First-principles data

dielectric-dependent PBE0 predicts that the P$_{2}$O$_{5}$/InGaSb$_{2}$ interface (remark: a learned potential made the glass; this method failed its lab check) has a calculated gate dielectric bandgap of 8.908 eV.